DFT results

Ge7Si (space group P-4m2) (-1% uniaxial strain along [100]) was studied in Tersoff (force field), where its strain energy equals 1.005 meV per atom and its uniaxial stress (tension positive) equals -1.449 GPa.